Q: What does r2SCAN+rVV10 give for half-Heusler NbRuSb?
A: The density is 9.04 g/cm³, the energy above competing phases is -204 meV/atom and the cohesive energy is 5.94 eV/atom.

Q: What does r2SCAN+rVV10 give for MgSnCl6 (No. 148)?
A: The density is 3.19 g/cm³ and the cohesive energy is 3.19 eV/atom.

Task: estimate the r2SCAN meta-GGA result for Sr2LaF7 (No. 44).
Answer: density 5.00 g/cm³ and energy above competing phases 63 meV/atom

Q: What does r2SCAN meta-GGA give for K2Cu9S6 (No. 5)?
A: The density is 4.87 g/cm³, the cohesive energy is 3.66 eV/atom and the states at Fermi level is 0.42 per eV per atom.

Q: What does r2SCAN meta-GGA give for Ra3AcRhO6 (No. 167)?
A: The density is 9.10 g/cm³, the energy above competing phases is -25 meV/atom and the cohesive energy is 5.28 eV/atom.

Q: What does r2SCAN+rVV10 give for CuTaTe2 (P21/m)?
A: The density is 9.42 g/cm³, the cohesive energy is 4.66 eV/atom and the states at Fermi level is 0.296 per eV per atom.

Q: What does r2SCAN+rVV10 give for Hg3S2F2 (No. 199)?
A: The density is 8.83 g/cm³, the energy above competing phases is -62 meV/atom and the cohesive energy is 2.37 eV/atom.
In the lab, it shows a density of 8.64 g/cm³ (powder, pycnometry).

Task: estimate the r2SCAN meta-GGA result for caesium nitrite (No. 152).
Answer: density 3.66 g/cm³, energy above competing phases 13 meV/atom and cohesive energy 3.77 eV/atom
Experiment gives CsNO2 (cubic, Pm-3m) a density of 3.5 g/cm³.

Q: What does r2SCAN+rVV10 give for BaCaAs (I4/mmm)?
A: The density is 4.36 g/cm³, the energy above competing phases is 2 meV/atom, the cohesive energy is 3.68 eV/atom and the states at Fermi level is 0.23 per eV per atom.

Q: What does r2SCAN+rVV10 give for CrB-type zirconium monosilicide?
A: The density is 5.66 g/cm³, the energy above competing phases is -105 meV/atom, the cohesive energy is 6.40 eV/atom and the states at Fermi level is 0.24 per eV per atom.
When ZrSi (phase not stated) is measured, the density is 5.56 g/cm³ (X-ray).

Task: estimate the r2SCAN meta-GGA result for LaYS2 (No. 166).
Answer: density 5.22 g/cm³, energy above competing phases -2 meV/atom, cohesive energy 5.84 eV/atom and states at Fermi level 0.48 per eV per atom

Q: What does DFT-LDA give for Co2FeGe (Fm-3m)?
A: The density is 9.42 g/cm³ and the states at Fermi level is 1.47 per eV per atom.

Q: What does r2SCAN+rVV10 give for TlCu3O2 (No. 166)?
A: The density is 7.21 g/cm³, the energy above competing phases is 61 meV/atom and the cohesive energy is 3.92 eV/atom.

Task: estimate the DFT (PBE) result for LiPt2 (No. 194).
Answer: density 15.00 g/cm³, energy above competing phases 110 meV/atom, cohesive energy 4.60 eV/atom and states at Fermi level 0.63 per eV per atom

Q: What does r2SCAN+rVV10 give for thallium(I) tungstate (No. 164)?
A: The density is 8.11 g/cm³, the energy above competing phases is 12 meV/atom and the cohesive energy is 5.25 eV/atom.
Experimentally, Tl2WO4 (hexagonal) has a density of 7.854 g/cm³.

Task: estimate the r2SCAN meta-GGA result for Pt2InSn2 (No. 194).
Answer: density 11.47 g/cm³, energy above competing phases 28 meV/atom, cohesive energy 4.61 eV/atom and states at Fermi level 0.34 per eV per atom

Q: What does r2SCAN+rVV10 give for yttrium monoaluminate (No. 62)?
A: The density is 5.39 g/cm³, the energy above competing phases is -18 meV/atom and the cohesive energy is 7.04 eV/atom.
When it is measured, the density is 5.35 g/cm³ (orthorhombic, single crystal, undoped).

Q: What does r2SCAN+rVV10 give for Ca3Be4Zn2As6 (No. 164)?
A: The density is 4.39 g/cm³, the energy above competing phases is 21 meV/atom and the cohesive energy is 3.69 eV/atom.

Task: estimate the r2SCAN meta-GGA result for LaRh3 (No. 166).
Answer: density 10.28 g/cm³, energy above competing phases -1 meV/atom, cohesive energy 5.61 eV/atom and states at Fermi level 0.99 per eV per atom

Task: estimate the r2SCAN+rVV10 result for half-Heusler ThRhSb.
Answer: density 10.18 g/cm³, energy above competing phases -100 meV/atom and cohesive energy 6.15 eV/atom

Task: estimate the DFT (PBE) result for NiPt2Zn3Sb3 (No. 156).
Answer: density 9.54 g/cm³, energy above competing phases 42 meV/atom, cohesive energy 3.37 eV/atom and states at Fermi level 0.37 per eV per atom

Task: estimate the r2SCAN meta-GGA result for Y2Be2SiO7 (No. 4).
Answer: density 4.36 g/cm³, energy above competing phases 61 meV/atom and cohesive energy 6.75 eV/atom
Measurements on Y2Be2SiO7 (P-421m) find a density of 4280 kg/m³, or 4.28 g/cm³.

Task: estimate the r2SCAN+rVV10 result for ZnThTeO6 (No. 149).
Answer: density 7.36 g/cm³, energy above competing phases -8 meV/atom and cohesive energy 5.38 eV/atom

Task: estimate the r2SCAN meta-GGA result for LaRh (No. 194).
Answer: density 8.07 g/cm³, cohesive energy 5.21 eV/atom and states at Fermi level 0.244 per eV per atom